Calculated properties

[DFT (r2SCAN)] hexagonal UIr3B2 (space group P6/mmm, no. 191): density = 17.11 g/cm³, energy above competing phases = -22 meV/atom, cohesive energy = 7.15 eV/atom, states at Fermi level = 0.36 per eV per atom
[r2SCAN+rVV10] Fe(OH)Cl (space group Pc): volume = 12.7 Å³ per atom
[DFT (r2SCAN)] trigonal magnesium silicofluoride (space group P312, no. 149): electronic permittivity by r2SCAN = 1.98
[DFT (r2SCAN)] cubic LiFeAlSi (space group F-43m, no. 216), no spin: energy of formation = -0.10 eV per atom
[r2SCAN+rVV10] monoclinic As2SeS2 (space group Cm, no. 8): density = 3.63 g/cm³, energy above competing phases = 49 meV/atom, cohesive energy = 3.12 eV/atom
[GW (G0W0 from r2SCAN)] NaCoS2 (space group R-3m), start: r²SCAN: calculated band gap = 1.54 eV
[hybrid DFT (HSE06)] trigonal CaMg2F6 (space group P-31m, no. 162): volume = 12.6 Å³ per atom
[DFT (PBE)] orthorhombic Cs2Pd (space group Pnma, no. 62): density = 4.44 g/cm³, energy above competing phases = 60 meV/atom, cohesive energy = 1.65 eV/atom